DFT results

formula & symmetry & functional & remark & result \\
\hline
YMgGa4 & P-6m2, #187 & r2SCAN meta-GGA & metallic, and in good metals electrons carry most of the heat & Pugh ratio (K/G) 2.25; longitudinal sound velocity 4.37 km/s; transverse acoustic velocity 2.31 km/s; Debye sound velocity vD 2.58 km/s; Debye characteristic temperature 288 K; minimal lattice thermal conductivity (k_min) 0.70 W/(m K) \\
BaPtGa3 & I4mm, #107 & r2SCAN meta-GGA & - & average volume of barium atoms by Bader partitioning 24.9 Å3; average volume of platinum atoms by Bader partitioning 26.8 Å3; average volume of gallium atoms by Bader partitioning 19.1 Å3 \\
Y3BeCrS7 & P63 & r2SCAN meta-GGA & - & average volume of yttrium atoms by Bader partitioning 14.6 Å3; average volume of beryllium atoms by Bader partitioning 2.0 Å3; average volume of chromium atoms by Bader partitioning 9.4 Å3; average volume of sulfur atoms by Bader partitioning 26.4 Å3 \\
CsKIn2I8 & R-3 & r2SCAN+rVV10 & - & in-plane (ab) electron effective mass 0.53 m_e; electron effective mass along [001] 1.5 m_e \\
La3Mg2In4 & C2/m, #12 & r2SCAN meta-GGA & - & ħω_p (intraband, unscreened) 2.39 eV; smallest principal Drude plasma energy ħω_p 1.73 eV; lowest-energy plasmon 11.64 eV; solar absorptivity of the opaque material 46 %; visible light transmittance of a 10 nm film 25 %; width of the energy range where the principal components of Re ε differ in sign 0.00 eV \\
MnZr2S4 & Cm, #8 & r2SCAN meta-GGA & - & calculated band gap 0.00 eV \\
Ca2Pd4As3P & P-4m2, #115 & r2SCAN meta-GGA & - & bulk modulus B0 105 GPa \\
LaEuRu4Si4 & P4/mmm, #123 & r2SCAN meta-GGA & - & cell volume per atom 17.7 A^3/atom \\